{"compound": "clean Cu(100) surface", "system": "surface Cu atom (bonded to 8 Cu, and to N of the adsorbate; 0.2 Å above the adsorbate-free surface's top heavy atom; one of 2 alike) beside the adsorbed product of the step SiMe3(NMe2) → SiMe3* + NMe2*, areal coverage of 0.99 per square nanometer", "method": "r2SCAN ΔSCF on r2SCAN+rVV10 geometries", "remark": "its lab check passed, but had no case like this; the product may have lower forms", "copper 2p3/2 electron binding energy below the Fermi level after calibration against a single experimental peak [eV]": 932.38, "Cu 2p3/2 core-level shift with respect to the substrate line [eV]": -0.43, "initial-state part of BE(Cu 2p3/2) − BE(substrate Cu 2p3/2) [eV]": -0.40, "screening component of the substrate-referenced copper 2p3/2 binding-energy shift [eV]": -0.03}
{"compound": "the transition state of the gas-phase protolysis ScBr3 + HCOOH → Sc(HCOO)Br2 + HBr", "system": "singlet path", "method": "ωB97X-D3(BJ)", "magnitude of the imaginary vibrational frequency [cm⁻¹]": 266, "sum of Hirshfeld charges on the atoms of the first reactant [e]": 0.06}
{"compound": "amorphous gallium zinc oxide with an atomic Ga:Zn ratio of 2:1", "system": "Ga atom (neighbours O at 1.81, 1.82, 1.84 and 1.87 Å; nearest metal Ga at 3.04 Å; 6.08 Å from the defect) at an O vacancy holding one H (charge 0; as H on metal; the missing O was bonded to 3 Ga; nearest metals Ga at 1.5 Å, Ga at 2.0 Å, Ga at 2.7 Å, Zn at 2.8 Å and Zn at 3.4 Å)", "method": "r2SCAN", "remark": "not checked against measurements; a learned potential made the glass; this method's Ga and In couplings were 30 to 70% too small in two measured radicals; the isotropic part lacks core polarization; this form is never the stable one in HSE06", "isotropic hyperfine coupling a_iso of gallium-69 [MHz]": 85.3, "smallest-magnitude principal value of the ⁶⁹Ga hyperfine tensor [MHz]": 81.9, "intermediate-magnitude principal value of the ⁶⁹Ga hyperfine tensor [MHz]": 82.6, "⁶⁹Ga HFC tensor principal value of greatest magnitude [MHz]": 91.4}
{"compound": "free pair of neutral chromium and selenium atoms", "system": "zero of energy at infinitely separated atoms, lowest electronic state obtained", "method": "scalar-relativistic ωB97M-V", "remark": "not checked against measurements", "pair potential V(r) at r = 2 Å [eV]": -2.045}
{"compound": "polar orthorhombic (Pca21) Hf0.5Zr0.5O2 with Mg on 3.12% of the cation sites and compensating vacancies on 1.56% of the O sites", "system": "(001) film at -2% biaxial strain, one quasi-random Zr16Hf15MgO63 cell, single domain, axis 1 the long one and 3 along the polarization as counted from fluorite", "method": "r2SCAN+rVV10", "remark": "not checked against measurements; functionals disagree widely", "piezoelectric stress coefficient e33 [C/m2]": -0.65}
{"compound": "the reaction CCN* → CN* + C* on Al/Ni-terminated NiAl(110)", "method": "harmonic transition-state theory on rev-vdW-DF2", "remark": "this method missed its lab check on barriers", "log10 k_fwd (s⁻¹) at 200 °C": -0.8, "log10 k_fwd (s⁻¹) at 300 °C": 1.7, "log10 k_fwd (s⁻¹) at 400 °C": 3.4, "log10 of the reverse rate constant in s⁻¹ at 300 °C, per site at unit coverages": 0.8}
{"compound": "interstitial H in amorphous In-Ga-Zn oxide (In:Ga:Zn = 1:4:1)", "method": "HSE06 + transition-state theory with r2SCAN prefactors", "remark": "a learned potential made the glass; the activation energy is too high, to judge by measurements", "sample-to-sample standard deviation of the diffusion activation energy, charge +1, 100–400 °C [eV]": 0.16}
{"compound": "aqueous [Y(H2PO4)(H2O)7]²⁺", "system": "square antiprismatic, singlet, ligand bound by 1 phosphoryl O, protonated at phosphoryl O ×2; ligand, in any protonation state: phosphate", "method": "B3LYP-D4/C-PCM with no outer waters", "length of the O–H bond to the most positive H atom [angstrom]": 0.973, "E_ZPE [kJ/mol]": 548.2, "ligancy of Y": 8}
{"compound": "hydroxylated m-ZrO2(-111) with 4.5 bridging OH/nm²", "system": "bis(ethylcyclopentadienyl)ruthenium adsorbed on a full inhibitor layer of butanethiol (bound by BuSH + OH* → C4H9S* + H2O; 3.0 per nm²), less one molecule per cell,, 1.33 nm² supercell", "method": "transition-state theory on HSE06-D3(BJ)//r2SCAN+rVV10", "remark": "not checked against measurements; with estimated vibrations", "Arrhenius activation energy for molecular desorption (250 °C) [eV]": 1.20, "log10 of the rate constant for non-dissociative desorption in s⁻¹ at 150 °C": 3.9, "log10 of the rate constant for non-dissociative desorption in s⁻¹ at 250 °C": 6.7, "log10 of the rate constant for non-dissociative desorption in s⁻¹ at 350 °C": 8.5}
{"compound": "the reaction CHCCHCCH* + O* → CHCCHCC* + OH* on Ru(0001)", "method": "harmonic transition-state theory on r2SCAN+rVV10//rev-vdW-DF2", "remark": "the same calculation in rev-vdW-DF2 missed its lab check on barriers", "log10 of the forward rate constant in s⁻¹ at 200 °C, per site at unit coverages": -6.0, "log10 of the forward rate constant in s⁻¹ at 300 °C, per site at unit coverages": -2.6, "log10 of the forward rate constant in s⁻¹ at 400 °C, per site at unit coverages": -0.2, "log10 of the reverse rate constant in s⁻¹ at 300 °C, per site at unit coverages": 4.2}
{"compound": "clean Si(001)-(2×1) apart from the reaction site", "system": "reaction CH3* + H* → CH4(g) (recombinative desorption) at the two atoms of one dimer (Ge-CH3 and Ge-H), 2.36 nm² surface cell", "method": "transition-state theory on rev-vdW-DF2//r2SCAN+rVV10", "remark": "r2SCAN+rVV10 missed its lab check on barriers; a higher saddle may lie on the way; other bonds change too; the surface rearranged as it relaxed", "lg(k/s⁻¹) at 400 °C": -0.9, "lg(k/s⁻¹) at 600 °C": 2.4, "lg(k/s⁻¹) at 800 °C": 4.5, "lg(k/s⁻¹) at 1000 °C": 6.0}
{"compound": "reaction Zr(SiH3)Cl3(g) + e⁻ → ZrCl3⁺(g) + SiH3⁻(g) + e⁻", "method": "PBE0-D3(BJ)//ωB97X-D3(BJ)", "remark": "not checked against measurements", "thermochemical onset at 0 K [eV]": 8.81}
{"compound": "the product complex of the gas-phase protolysis Nb((CH3)3CN)(N(CH3)2)3 + HCl → Nb((CH3)3CN)(N(CH3)2)2Cl + HN(CH3)2", "system": "singlet", "method": "PW6B95-D3(BJ)//ωB97X-D3(BJ)", "remark": "not checked against measurements", "enthalpy minus the summed enthalpies of the isolated reactants, all at 298 K [kJ/mol]": -154.0}
{"compound": "gaseous Co(SiH2Cl)Cl", "method": "PBE0-D3(BJ)//ωB97X-D3(BJ)", "energy of the doublet relative to the quartet [kJ/mol]": 30.3}
{"compound": "gaseous Ga2(C2H4S2)2(Me)2 in the saturated vapor over solid Ga2(C2H4S2)2(Me)2 (C2H4S2 has SMILES [S-]CC[S-])", "system": "1 formula unit per primitive cell of the P-1 molecular crystal", "method": "r2SCAN+rVV10//rev-vdW-DF2", "remark": "the same calculation in rev-vdW-DF2 missed its lab check on differences between like compounds; melting and decomposition are ignored; a free molecule has an imaginary mode", "mole fraction at the temperature giving a vapor pressure of 1 Torr": 0.90}
{"compound": "amorphous gallium zinc oxide with an atomic Ga:Zn ratio of 1:5", "system": "Zn atom (neighbours O at 1.89, 1.98, 1.99 and 2.14 Å; H at 1.71 Å; nearest metal Zn at 2.77 Å; 1.71 Å from the defect) at interstitial H (charge 0; as H on metal; nearest metals Zn at 1.7 Å, Zn at 1.7 Å, Zn at 2.4 Å, Ga at 3.0 Å and Ga at 3.3 Å)", "method": "r2SCAN", "remark": "a learned potential made the glass; the isotropic part lacks core polarization; this form is never the stable one in HSE06", "⁶⁷Zn isotropic hyperfine parameter A_iso [MHz]": -48.3, "⁶⁷Zn hyperfine principal value (smallest in magnitude) [MHz]": -26.4, "intermediate-magnitude principal value of the ⁶⁷Zn hyperfine tensor [MHz]": -55.9, "⁶⁷Zn HFC tensor principal value of greatest magnitude [MHz]": -62.7}
{"compound": "amorphous indium gallium oxide with an atomic In:Ga ratio of 1:2", "system": "O atom (bonded to 1 In and 2 Ga; to 1 In and 3 Ga without the defect; 3.40 Å from the defect) at interstitial H (charge -1; as a hydroxyl; nearest metals Ga at 2.3 Å, Ga at 2.6 Å, Ga at 2.7 Å, In at 2.8 Å and Ga at 3.1 Å)", "method": "r2SCAN", "remark": "not checked against measurements; a learned potential made the glass; metals trap two of the electrons, and in HSE06 such forms are almost never as stable as charge +1; includes a lasting rearrangement of the glass; without the cell's charged background, about 0.2 eV higher per unit of positive charge; with the core hole its sign may differ", "initial-state O 1s core-level shift (CLS) from the mean O binding energy in the defect-free film [eV]": 0.54, "initial-state chemical shift of the O 1s XPS binding energy from the same atom's defect-free value [eV]": -0.04}
{"compound": "Mo(110) with a terrace Br density of 0.9 per nm²", "system": "etch step *MoBr2 + *Br → MoBr3(g) (the Mo is an adatom, and takes Br from the terrace), 1.12 nm² surface cell", "method": "r2SCAN+rVV10", "remark": "other bonds change too; the saddle may be that of another motion", "ΔZPE of the barrier [eV]": -0.01}
{"compound": "H_O in orthorhombic Hf0.5Zr0.5O2 between TiN(111) electrodes with 5.6 extra O per nm²", "system": "1.9 Å from the outermost electrode layer at interface 1, site with 2 Hf + 3 Ti nearest neighbours, areal density 6.3×10¹³ cm⁻²", "method": "HSE06", "remark": "one site in one model; run without spin; not checked against measurements", "defect formation energy for electrons exchanged with the electrode Fermi level, with respect to H2 and O2 molecules [eV]": 5.00}
{"compound": "gas-phase reaction HCl + cyclo[OSiH2OSiH2OSiH2OSiH2] → HOSiH2OSiH2OSiH2OSiH2Cl", "system": "second reactant: a molecular model of a siloxane ring of four Si; surface modeled: silica", "method": "r2SCAN-D4//ωB97X-D3(BJ)", "remark": "not checked against measurements", "enthalpy change of the reaction at 298 K [kJ/mol]": 8.4}
{"compound": "amorphous InGaZnO_x (In/Ga/Zn molar ratio 10/1/1)", "system": "O atom (neighbours In at 2.10 Å (which has 6 O), In at 2.17 Å (7 O), In at 2.26 Å (6 O), In at 2.58 Å (6 O)), quenched sample no. 2, free of defects, convolved with a 1 eV broadening function, energies calibrated on the observed peak of ZnO", "method": "LAK with a full core hole on r2SCAN geometries", "remark": "not checked against measurements; a learned potential made the glass", "O K-edge absorption cross section at the 1st of 2 peaks [Mb]": 1.19, "O K-edge absorption cross section at the 2nd of 2 peaks [Mb]": 0.70}
{"compound": "4H-SiC", "system": "silicon–carbon divacancy, hexagonal (h) Si site and quasicubic (k) C site, spin moment 2 μB (q = 0) and 1 μB (q = -1), metastable at q = -1", "method": "r2SCAN", "remark": "the spin is unsure; such barriers missed their lab check, and real ones can be far lower", "nonradiative electron capture barrier in the Marcus approximation, charge state 0 before capture [eV]": 0.40, "classical h⁺ capture barrier (CCD curve crossing, q_initial = -1) [eV]": 1.72, "Marcus activation energy for hole capture by the defect in charge state -1 [eV]": 1.49}
{"compound": "gas-phase ion-pair formation e⁻ + Ru(CO)3(NMe3) → Ru(CO)2(NMe3)⁻ + CO⁺ + e⁻", "method": "r2SCAN-D4//ωB97X-D3(BJ)", "remark": "not checked against measurements", "thermochemical onset at 0 K [eV]": 15.02}
{"compound": "WSi2", "space_group": "I4/mmm, no. 139", "system": "freestanding [100]-oriented nanowire, 1.26 nm in diameter,, 30 atoms per unit cell, composition W10Si20, T = 300 K, transport along the wire axis", "method": "RPBE on rescaled r2SCAN geometries", "remark": "not checked against measurements", "ballistic conductance at E − EF = -0.2 eV [G₀]": 7.59, "ballistic conductance at E − EF = -0.1 eV [G₀]": 6.66, "ballistic conductance at E − EF = +0.1 eV [G₀]": 6.62, "ballistic conductance at E − EF = +0.2 eV [G₀]": 8.08}
{"compound": "bare monoclinic-phase HfO2 (-111) substrate", "system": "C atom (in C4F5; bonded to 2 F and C) of reacted hexafluorobutadiene (split into C4F5 (on Hf and O) and F (on Hf)), areal coverage of 0.76 per square nanometer", "method": "r2SCAN on r2SCAN+rVV10 geometries", "remark": "other products may be lower; less sure, as electrons probably drifted into a level that the hole pulls down", "final-state partial charge on C from Bader analysis, including the charge of the core hole [e]": 0.28, "Bader electron gain ΔN of the adsorbate in response to core ionization (overestimates the transferred charge)": 0.20}
{"compound": "aqueous oxidation of the Si-Si bond of SiH3-SiH3 (a cluster model of silicon) by H2O2 with HCl", "system": "3 more explicit waters, c(etchant) = 1 mol/L, etchant preassembled, oxidation in one step", "method": "PBE0-D3(BJ)/SMD//B3LYP-D4", "remark": "this method missed its lab check", "maximum Gibbs energy rise from the reactants or any minimum to a later transition state at 25 °C [kJ/mol]": 124.0, "log10(k_Eyring/s⁻¹) per bond at 25 °C with 1 mol/L pre-associated etchant": -8.9}
{"compound": "amorphous In-Zn oxide (In:Zn = 1:3)", "system": "Zn atom (bonded to 4 O; 3.98 Å from the defect) at an O vacancy holding two H (charge +2; as one H on metal and a hydroxyl; the missing O was bonded to 1 In and 3 Zn; nearest metals Zn at 2.0 Å, Zn at 2.3 Å, Zn at 2.4 Å, In at 2.4 Å and Zn at 3.2 Å)", "method": "HSE06 on r2SCAN geometries", "remark": "such values missed their lab check; a learned potential made the glass", "C_Q(⁶⁷Zn) [MHz]": -22.6}
{"compound": "dissociation of AsHF⁻ into AsH and F⁻ in the gas phase", "method": "ωB97M-V//ωB97X-D3(BJ)", "remark": "not checked against measurements", "dissociation energy at 0 K [eV]": 2.11}
{"compound": "[SbCl3(H2O)] in aqueous solution", "system": "see-saw coordination, S = 0 state", "method": "ωB97M-V/SMD//B3LYP-D4 with 12 explicit outer waters", "sum of IAO charges on the outer-shell water molecules [e]": 0.09}
{"compound": "L12 ScPd3", "system": "(110) single crystal, transport along [001], fully diffuse surface scattering (p = 0)", "method": "r2SCAN + a Boltzmann size-effect model", "remark": "not checked against measurements; its bulk resistivity comes from a calculation that missed its lab check", "line resistivity at 295 K (5 nm CD, aspect ratio 1) [μΩ·cm]": 26.9, "line resistivity at 295 K (10 nm CD, aspect ratio 1) [μΩ·cm]": 18.8, "line resistivity at 295 K (20 nm CD, aspect ratio 1) [μΩ·cm]": 14.8}
{"compound": "amorphous indium gallium oxide with an atomic In:Ga ratio of 1:5", "system": "H atom (neighbours Ga at 1.66 Å (which has 4 O), Ga at 1.77 Å (4 O); nearest O at 2.62 and 2.66 Å) at an O vacancy holding one H (charge 0; as H on metal; the missing O was bonded to 3 Ga; nearest metals Ga at 1.8 Å, Ga at 1.8 Å, Ga at 2.4 Å, Ga at 3.4 Å and Ga at 3.5 Å)", "method": "r2SCAN", "remark": "not checked against measurements; a learned potential made the glass; this form is never the stable one in HSE06", "isotropic hyperfine constant A_iso of ¹H [MHz]": 6.3, "¹H HFCC (smallest-magnitude principal component) [MHz]": 5.2, "¹H hyperfine coupling tensor principal component (intermediate in magnitude) [MHz]": 5.7, "largest-magnitude principal value of the ¹H hyperfine tensor [MHz]": 7.9}
{"compound": "electron-induced loss of a singly charged iodine cation from gas-phase ScCl2I leaving neutral ScCl2 and 2 free electrons", "method": "ωB97M-V//ωB97X-D3(BJ)", "remark": "not checked against measurements; unsure, as CCSD(T) disagrees; includes a large, rough spin-orbit shift", "thermochemical onset at 0 K [eV]": 13.84}